[OFR2] ordered Hf0.5Zr0.5In0.5Al0.5 [P4mm, No. 99]: density of states within about 0.4 eV of the Fermi energy = 0.661 states/eV per atom
[r²SCAN] Al4Ga3Hf3Tl2 [F222, No. 22]: density of states within about 0.4 eV of the Fermi energy = 0.271 states/eV per atom, ΔH_mix relative to HfGaAl2 (I4/mmm) and HfGaTl2 (I4/mmm) = 23.98 meV/atom